* RuMoSe₂Te₂ in P2/m, at 2 GPa: GGA-PBE lattice parameter a 5.519 Å, b lattice parameter 3.614 Å, unit-cell edge length c 6.437 Å, ρ_calc 7.902 g/cc, mean nearest-neighbor separation 2.554 Å, shortest Te–neighbor distance in the first coordination shell 2.603 Å
* CuSbTe2 in R3m, at 4 GPa: GGA-PBE lattice parameter a 3.853 Å, unit-cell edge length c 22.83 Å, ρ_calc 7.476 g/cc, mean nearest-neighbor separation 2.780 Å
* Cu₂Li in P3̄m1, on the lattice of LiAg2: GGA-PBE density of states N(E) averaged over approximately EF ± 0.2 eV 0.351 states/eV per atom, mean carrier speed at the Fermi energy 8.980 10⁵ m/s
* TiTaCN in R3m: GGA-PBEsol theoretical band gap 0.00 eV
* ordered In₀.₅Ga₀.₅As in P3m1, -0.5% biaxial strain in the (0001) plane: GGA-PBEsol (remark: without LO-TO splitting) highest Γ-point phonon frequency 249 cm^-1
* Ni₃Pd₃CoMn in P4̄m2: DFT-LDA (remark: not the ground state) density of states N(E) averaged over approximately EF ± 0.2 eV 1.486 states/eV per atom, DOS spin polarization near EF -61.12 %, largest on-site spin moment 2.964 μ_B
* ZnSiN2 in R3m: MACE-MPA-0 (machine-learned potential) bulk modulus B0 163 GPa
* PbCa₃ in Pm3̄m: r²SCAN volume 32.0 Å3/atom